MoO2(acac)2 adsorbed on Mo(321) precovered with 5.4 Al per nm², 1.67 nm² cell, acac: acetylacetonate | RPBE//rev-vdW-DF2 (remark: the same calculation in rev-vdW-DF2 missed its lab check on clean surfaces; an adsorbed state may be short-lived; the clean surface was searched harder than the layer) | adsorption energy relative to that on the clean surface (positive = destabilized): 0.80 eV
H2O adsorbed on Ru(0001) precovered with 3.1 Me-amd per nm², 1.59 nm² cell, Me-amd: N,N'-dimethylacetamidinate | r2SCAN+rVV10//rev-vdW-DF2 (remark: the same calculation in rev-vdW-DF2 missed its lab check on clean surfaces; the clean surface's cell may differ in width) | adsorption energy relative to that on the clean surface (positive = destabilized): 0.18 eV
CH3OH on Rh(111) at an initial Cp coverage of 1.9 nm⁻², 1.57 nm² cell | r2SCAN+rVV10//rev-vdW-DF2 (remark: the same calculation in rev-vdW-DF2 missed its lab check on clean surfaces; the slab's lower magnetic state isn't used; the clean surface's cell may differ in width; it binds differently on the clean surface) | adsorption energy relative to that on the clean surface (positive = destabilized): 0.20 eV
(CH3)2NNH2 adsorbed on Ir(111) precovered with 7.8 NH per nm², 1.03 nm² cell | rev-vdW-DF2 (remark: this method missed its lab check on clean surfaces; the layer has a lower arrangement that the search missed; it binds differently on the clean surface) | adsorption energy relative to that on the clean surface (positive = destabilized): 1.08 eV
AlI3 adsorbed on Al/Ni-terminated NiAl(110) precovered with 3.7 (Cp) per nm², 1.64 nm² cell | rev-vdW-DF2 (remark: this method missed its lab check on clean surfaces; an adsorbed state may be short-lived; it may split as it lands; the clean surface's cell may differ in width; it binds differently on the clean surface) | adsorption energy relative to that on the clean surface (positive = destabilized): 0.60 eV
SiH3SiH2 adsorbed on Br-precovered (7.9 nm⁻²) Si-terminated TaSi2(10-12), 1.53 nm² cell | RPBE//rev-vdW-DF2 (remark: the same calculation in rev-vdW-DF2 missed its lab check on clean surfaces; the surface itself rearranges; an adsorbed state may be short-lived; the layer has a lower arrangement that the search missed; may include a further rebuilding of the surface; the clean surface was searched harder than the layer) | adsorption energy relative to that on the clean surface (positive = destabilized): 2.17 eV